First-principles data

compound & symmetry & method & result \\
\hline
C$_{12}$H$_{19}$Cl$_{3}$O$_{2}$ & P2$_{1}$, monoclinic & r2SCAN with spin–orbit coupling & hole-band spin splitting 0.00 meV; spin-splitting energy ΔE (CB) 0.00 meV \\
BaMgF4 & Cmcm & r2SCAN with spin–orbit coupling & hole-band spin splitting 0.00 meV; spin-splitting parameter α of the valence band 0.00 eV Å; spin-splitting energy ΔE (CB) 0.00 meV; spin-splitting coefficient α$_{CB}$ 0.00 eV Å \\
C$_{12}$H$_{17}$NO$_{4}$ & C2/c, monoclinic & r2SCAN with spin–orbit coupling & hole-band spin splitting 0.00 meV; spin-splitting parameter α of the valence band 0.00 eV Å; spin-splitting energy ΔE (CB) 0.00 meV; spin-splitting coefficient α$_{CB}$ 0.00 eV Å \\
TiMgSiO$_{5}$ & P1, triclinic & r2SCAN with spin–orbit coupling & hole-band spin splitting 0.00 meV; spin-splitting energy ΔE (CB) 0.00 meV \\